First-principles data

Compound & Symmetry & System & Functional & Result \\
\hline
2H-MoTe₂ & - & neutral Te interstitial, 24-atom cell, Te-rich & r2SCAN+rVV10 & E_form 3.86 eV \\
ZnN2O6 & Pa-3 & Ga substituting for Zn, 1 in 4 & RPBE & total spin moment per cell 1 μB; maximum atom-resolved spin moment 0.081 μB \\
ordered MoS₀.₅Se₁.₅ & P2/m & free-standing 2D crystal, 2 layers & r2SCAN+D3(BJ) & conduction band minimum below the vacuum level 3.93 eV \\
CO₂ & P3₁21 & (0001) slab, 7.7 Å film & DFT (PBEsol) & IP 9.19 eV \\